Fe₂MgO₄ (P2/m), cadmium atom occupying an iron lattice site, 1 in 8 | revPBE0 | theoretical widest gap near the Fermi level 2.105 eV | theoretical gap between filled and empty levels 2.105 eV | net spin moment of the cell 4 μB | largest spin moment on one atom 4.034 μB
Cd2Sn2PSb3 (C2) | hybrid DFT (HSE06) | theoretical widest gap near the Fermi level 0.362 eV | theoretical gap between filled and empty levels 0.362 eV
ScYN₂ (P3̄m1) | HISS | theoretical widest gap near the Fermi level 1.438 eV | theoretical gap between filled and empty levels 1.438 eV
GeO₂ (Ima2) | DFT-LDA | theoretical widest gap near the Fermi level 3.631 eV | theoretical gap between filled and empty levels 3.631 eV [measured: GeO2 (amorphous): optical gap = 5.63 eV]
ZnMoO4 (P2/c), Pb substituting for Zn, 1 in 8 | DFT-LDA | theoretical widest gap near the Fermi level 1.456 eV | theoretical gap between filled and empty levels 1.456 eV [measured: undoped ZnMoO4 (wolframite, P2/c): band gap = 3.22 eV]
Nb₄HgTl₁₁S₁₆ (I4̄m2) | hybrid DFT (HSE06) | theoretical widest gap near the Fermi level 1.070 eV | theoretical gap between filled and empty levels 0.725 eV | largest spin moment on one atom 0.335 μB
Ge₂As₂Te₅ (P3̄m1), antimony atom occupying a germanium lattice site, 12.5% Sb | hybrid DFT (HSE06) | theoretical widest gap near the Fermi level 0.467 eV | theoretical gap between filled and empty levels 0.000 eV
CuSi₂P₃ (Cc) | hybrid DFT (HSE06) | theoretical widest gap near the Fermi level 0.978 eV | theoretical gap between filled and empty levels 0.978 eV
NbFeSr₂O₆ (P2₁/c) | HSE12 (remark: not the ground state) | theoretical widest gap near the Fermi level 3.503 eV | theoretical gap between filled and empty levels 3.503 eV | largest spin moment on one atom 4.241 μB [measured: NbFeSr2O6 (cubic double perovskite, Fm-3m): band gap = 2.06 eV]
Al₂Ga₅PAs₆ (I4̄m2) | PBE0 | theoretical widest gap near the Fermi level 2.350 eV | theoretical gap between filled and empty levels 2.350 eV
MgAg2GeS4 (Pmn21) | hybrid DFT (HSE06) | theoretical widest gap near the Fermi level 2.220 eV | theoretical gap between filled and empty levels 2.220 eV
LaRbSe₂ (R3̄m) | LAK | theoretical widest gap near the Fermi level 2.750 eV | theoretical gap between filled and empty levels 2.750 eV
ilmenite-type ZnSiO₃, ruthenium atom occupying a silicon lattice site, 1 in 8 | optB86b-vdW | theoretical widest gap near the Fermi level 1.812 eV | theoretical gap between filled and empty levels 0.253 eV
Ba2SrTeO6 (R-3), Ag substituting for Sr, 1 in 4 | PBE0 | theoretical widest gap near the Fermi level 3.296 eV | net spin moment of the cell 1 μB | largest spin moment on one atom 0.413 μB
chalcopyrite ZnSiAs₂, cobalt atom occupying a zinc lattice site, 1 in 8 | vdW-DF (remark: doubtful) | theoretical widest gap near the Fermi level 0.364 eV [measured: undoped ZnSiAs2 (chalcopyrite, I-42d): band gap = 1.7 eV (298 K)]
chalcopyrite SnCdAs₂ | B3LYP (remark: doubtful) | theoretical widest gap near the Fermi level 0.274 eV | theoretical gap between filled and empty levels 0.274 eV [measured: band gap = 0.26 eV (chalcopyrite, 0 K)]